First-principles data

Crystal & Space group & System & Method & EA [eV] \\
\hline
ordered Cd0.2Zn0.8S0.6Se0.4 (100) surface & I-4m2, tetragonal & 3.9 Å film & vdW-DF-C09 & 3.0 \\
ordered Ge0.75Si0.25 (100) surface & P2_1/m, monoclinic & 13.7 Å film, hydrogen-capped & r2SCAN+rVV10 & 3.6 \\
FeF2 & - & (001) film, about 10 Å thick, with Br for the outermost F & LDA & 5.6 \\
InAgTe2 (010) surface & Pna2_1, orthorhombic & 4.5 Å film & HSE06 & 3.4 \\
ordered In0.4Al0.6P0.6As0.4 (100) surface & Imm2, orthorhombic & 8.1 Å film & LDA & 4.3 \\
TiCl2 & R3m, rhombohedral & 2D sheet, 4 layers & TASK & 3.1 \\
Ta3Li2N5 (110) surface & C2/m, monoclinic & 7.7 Å film & HSE06 & 2.7 \\
YZnAsO & R-3m & (11-20) surface, 3.9 Å film & PBEsol & 3.2 \\
Sr2ZnNAs & P21/m & (010) surface, 4.0 Å film & N12-SX & 1.7 \\
Cd2OTe (110) surface & I-42d, tetragonal & 8.2 Å film & HSE06 & 4.3 \\
TlAg2AsS4 (010) surface & I222, orthorhombic & 6.8 Å film & PBEsol & 4.0 \\
Bi2O2Se (100) surface & C2/c, monoclinic & 12.4 Å film & PBEsol & 3.1 \\